Simulation summary

At the ωB97M-V//ωB97X-D3(BJ) level, the gas-phase dissociation Zr(SiH3)(OMe)3⁺ → Zr(OMe)3 + SiH3⁺ (remark: not checked against measurements) shows a ΔE_diss(0 K) of 2.89 eV.